Calculated properties

Compound  Space group  System  Method  Remark  Result
NO on Al/Cu-terminated η2-CuAl(001) (axis setting b < c < a)  -  -  detailed balance with unit sticking on r2SCAN+rVV10//rev-vdW-DF2  the same calculation in rev-vdW-DF2 missed its lab check on binding energies  desorption rate constant at 200 °C, log10(k/s⁻¹) -10.2; desorption rate constant at 300 °C, log10(k/s⁻¹) -5.5; desorption rate constant at 400 °C, log10(k/s⁻¹) -2.2
Ca-Si co-doped h-BN-like GaN (16.7% Ca, 16.7% Si of cation sites), constrained to be planar  -  ε_xx = ε_yy = -2% referred to the wurtzite phase's (0001) plane, one SQS realization, Ga32Ca8Si8N48  r2SCAN meta-GGA  not checked against measurements  relative energy (wurtzite film = 0) 517.9 meV per formula unit
Al3Ni2  #164  D5_13, tensile loading in the [0001] direction under uniaxial stress  r2SCAN meta-GGA  -  length of the most stretched Ni–Al bond at 12.5% tensile strain 2.776 angstrom; length of the most stretched Ni–Al bond at 15% tensile strain 2.848 angstrom; length of the most stretched Ni–Al bond at 17.5% tensile strain 2.921 angstrom; length of the most stretched Ni–Al bond at 20% tensile strain 3.010 angstrom; length of the most stretched Ni–Al bond at 22.5% tensile strain 3.105 angstrom; length of the most stretched Ni–Al bond at 25% tensile strain 3.194 angstrom
4H-SiC  -  (Be_Si + Ti_Si) complex, hk configuration on Si sites, total magnetic moment 1 μ_B for q = -1 and 0 μ_B for q = -2  HSE06 hybrid DFT  other motions may carry the capture; the carrier changes its orbital on the way; such barriers missed their lab check, and real ones can be far lower  non-radiative hole-capture barrier by Marcus theory, starting from charge state -2 0.11 eV
Ru  #194  randomly distributed substitutional Ag on Ru sites, N_defects/N_sites = 12.0/100  r2SCAN on PBEsol geometries  -  approximate percentage of the projected density of states at E_F on Ru atoms 95 %; approximate percentage of the projected density of states at E_F on Ag atoms 5 %
SiIOH(ads) → OH(ads) + SiI(ads) on Si-terminated t-MoSi2(112)  -  -  harmonic transition-state theory on rev-vdW-DF2  this method missed its lab check on barriers; the surface itself rearranges  base-10 logarithm of the per-site reverse rate constant in s⁻¹ at 300 °C and unit coverages 6.8
gaseous Ir(CO)(NH3)  -  name: ammine(carbonyl)iridium  binary-encounter-Bethe (BEB) theory on G0W0 levels//ωB97X-D3(BJ)  not checked against measurements  electron-impact ionization rate constant (Maxwellian EEDF, T_e = 2 eV) 1.5e-15 m³/s; electron-impact ionization rate constant (Maxwellian EEDF, T_e = 3 eV) 7.9e-15 m³/s; electron-impact ionization rate constant (Maxwellian EEDF, T_e = 5 eV) 3.5e-14 m³/s; electron-impact ionization rate constant (Maxwellian EEDF, T_e = 10 eV) 1.3e-13 m³/s
SiH2I2 on CoSi(100) with mixed Co/Si termination and an iPr-dad precoverage of 0.6 per nm²  -  1.56 nm² cell, iPr-dad: 1,4-diisopropyl-1,4-diazabutadiene  r2SCAN+rVV10//rev-vdW-DF2  the same calculation in rev-vdW-DF2 missed its lab check on clean surfaces; an adsorbed state may be short-lived; it may split as it lands; the slab's lower magnetic state isn't used  energy of adsorption (negative = exothermic) -2.83 eV
the reaction Si3H8* → SiH3SiH2SiH2* + H* on Si-terminated Mo3Si(110) precovered with 3.7 N(CH3)2 per nm²  -  1.35 nm² cell  rev-vdW-DF2  not checked against measurements; the layer rearranges into a higher form than its reference, and a lower one may exist; an adsorbate has partly split; the search may have missed a lower arrangement of the layer  reaction energy with each species adsorbed separately -0.28 eV
the aqueous cleavage of the Si-O bond of Si(OH)2-O in the ring Si(OH)2O(SiH2O)2 (a cluster model of strained SiO2) by HO2⁻ (keeping its O-O bond)  -  3 further explicit waters, etchant at 1 mol/L, associative path  r2SCAN-D4/SMD//B3LYP-D4  this method missed its lab check  maximum Gibbs energy rise from the reactants or any minimum to a later transition state at 25 °C 53.8 kJ/mol; decadic logarithm of the Eyring–Polanyi rate per bond in s⁻¹ at 25 °C with etchant at 1 mol dm⁻³ 3.4
Ge(100)-(2×1), with one OH and one H on each dimer, and every OH on the same side of the row  -  etch step (*Ge)2(*GeH)Ge(OH) + HCl(g) → (*Ge)(*GeH)GeCl(OH) + *GeH (HCl breaking the Ge-Ge back bond), at the Ge that starts bonded to O at 1.80, Ge at 2.44, Ge at 2.45 and Ge at 2.52 Å, whose 2.45 Å bond breaks, 1.28 nm² cell  transition-state theory on r2SCAN+rVV10  this method missed its lab check on barriers; a higher saddle may lie on the way; a lower path may exist; the saddle covers only a later part of the step  log base 10 of the number of barrier crossings per second per open site from the gas at 250 °C and 1 Torr -10.2; log base 10 of the number of barrier crossings per second per open site from the gas at 600 °C and 1 Torr -4.8
β-Si3N4(0001) terminated with 6.0 NH2 and 6.0 NH groups per nm²  -  reaction N-SiHCl2* + NH2 → N-SiHCl(NH2)* + Cl (ligand's substitution by a radical; following N-H* + SiHCl3 → N-SiHCl2* + HCl; the grafted Si is bonded to one NH of the surface), 1.50 nm² surface cell  r2SCAN+rVV10  not checked against measurements; an electron probably moves on adsorption; the surface has already gained unpaired spins  adsorption energy before reaction, E(adsorbed) − E(separated) -1.02 eV